Crystal	Case	Theory	Remark	Result
near-interfacial O vacancy with incorporated hydrogen and fluorine in the all-amorphous SiO2/InGaZnO4 heterostructure (model no. 2)	6.6 Å into the amorphous InGaZnO4 from interface 1	HISS	one site in one model; a nearby site is lower; a lower state of another sort isn't counted; a lower structure may be missing; not checked against measurements	binding energy (positive if bound) relative to a free H atom and a free F atom (charge +2 before and after) 9.12 eV; binding energy (positive if bound) relative to a free H atom and a free F atom (Fermi level at the VBM of amorphous InGaZnO4) 9.12 eV; binding energy (positive if bound) relative to a free H atom and a free F atom (Fermi level at mid-gap of amorphous InGaZnO4) 9.12 eV
V_O + H + F complex near the a-Al2O3/a-InGaZnO4 interface	0.4 Å into the amorphous Al2O3 from interface 2	HSE06	one site in one model; includes a wider rearrangement of the stack; not checked against measurements	binding energy (positive if bound) relative to a free H atom and a free F atom (charge +1 before and after) 8.49 eV; binding energy (positive if bound) relative to a free H atom and a free F atom (charge 0 before and after) 8.61 eV
V_O + H + F complex near the a-HfO2/a-InGa3Zn2O8 interface	0.7 Å into the amorphous InGa3Zn2O8 from interface 1	HSE06	one site in one model; the passivant doesn't stay bonded at the defect; not checked against measurements	binding energy (positive if bound) relative to a free H atom and a free F atom (charge 0 before and after) 6.87 eV
V_O + H + F complex near the a-HfO2/a-InGaZn4O7 interface	0.2 Å into the amorphous HfO2 from interface 1	r2SCAN	one site in one model; not checked against measurements	binding energy (positive if bound) relative to a free H atom and a free F atom (charge 0 before and after) 8.84 eV